NaBaCdSb in P-43m, cubic by SevenNet-0 (machine-learned potential) -> highest Γ-point phonon frequency of the simulation cell 121.5 cm⁻¹, energy per atom referenced to the F-43m atomic arrangement 59.54 meV atom⁻¹